[HISS] near-interfacial V_O defect with one F atom added, a-HfO2 on a-SiO2, at a depth of 5.5 Å in amorphous SiO2 from interface 1 (remark: one site in one model; the same calculation in HSE06 missed its lab check): (+1/-1) charge transition level above the a-HfO2 VBM = 4.78 eV